Computed values

Calculations on the aqueous cleavage of the Mo-O bond of MoO2(OH)-OMoO2OH (a cluster model of MoO3) by two HF (3 further explicit waters, etchant at 1 mol/L, its parts already together, a path on which the metal first binds the new group) with LC-ωPBE-D3(BJ)/SMD//B3LYP-D4 (remark: this method missed its lab check; the metal has fewer neighbors than in many solids, so may react far more easily than its film; the metal may hold too few waters; ωB97M-V's barriers on metals are below measured ones; forms with a further bridge, which can be much lower, were left out) yield a Gibbs free energy of activation ΔG‡ at 25 °C for the greatest climb from the reactants or any previously reached minimum of 36.9 kJ/mol and a log₁₀(k_TST/s⁻¹) per bond (25 °C, [preassociated etchant] = 1 M) of 6.3.
With ωB97M-V/C-PCM//B3LYP-D4, we obtain for the reaction Si(OH)3-SiH3 + OH⁻ (Si-Si cleavage, aqueous, Si cluster model) (explicit solvation by 6 further H2O, 1 mol dm⁻³ etchant, by an associative mechanism) (remark: this method missed its lab check) a Gibbs free energy of activation ΔG‡ at 25 °C for the greatest climb from the reactants or any previously reached minimum of 52.8 kJ/mol and a log10 of the pseudo-first-order Eyring rate constant per bond in s⁻¹ at 25 °C and 1 mol/L etchant of 3.5.